Computed values

| Crystal | Space group | System | experiment | Functional | low-frequency dielectric constant |
|---|---|---|---|---|---|
| cubic double perovskite Sr2AlTaO6 | - | +1% biaxial strain in the (110) plane | unstrained Sr2AlTaO6 (Fm-3m): static permittivity = 12 | DFT-PBEsol | 28.0 |
| InGa4P5 | I-4m2 | - | - | DFT-r2SCAN | 11.8 |